Simulation summary

rhombohedral molybdic anhydride [R3], temperature: 900, bands: hse06, carriers: electrons, doping: 19 by phonons at Γ and the response to a field (r²SCAN) → ε_static as supplied to AMSET 14.9, ħω_po 79 meV
Cu3TaSe2S2 [Cmm2], temperature: 600, bands: hse06, carriers: holes, doping: 19 by phonons at Γ and the response to a field (r²SCAN) → ε_static as supplied to AMSET 6.5, ħω_po 38 meV
orthorhombic Ba3Bi4 [Fdd2], temperature: 300, bands: hse06, carriers: holes, doping: 19 by phonons at Γ and the response to a field (r²SCAN+rVV10) → ε_static as supplied to AMSET 21.1, ħω_po 11 meV
triclinic CdCu2P8 [P1] by phonons at Γ and the response to a field (r²SCAN+rVV10) → ε_static as supplied to AMSET 15.1, ħω_po 12 meV
NbSeBr3 [P2/c] by phonons at Γ and the response to a field (r²SCAN+rVV10) → ε_static as supplied to AMSET 7.3, ħω_po 20 meV
Ca4SbBr5 [Cmmm], temperature: 300, bands: hse06, carriers: holes, doping: 19 by phonons at Γ and the response to a field (r²SCAN+rVV10) → ε_static as supplied to AMSET 9.1, ħω_po 24 meV
orthorhombic Cu3GaHgSiTe8Zn2 [P222] by phonons at Γ and the response to a field (r²SCAN) → ε_static as supplied to AMSET 13.9, ħω_po 16 meV
monoclinic KSSeTe2Tl3 [P2_1], temperature: 300, bands: hse06, carriers: electrons, doping: 19 by phonons at Γ and the response to a field (r²SCAN+rVV10) → ε_static as supplied to AMSET 26.2, ħω_po 11 meV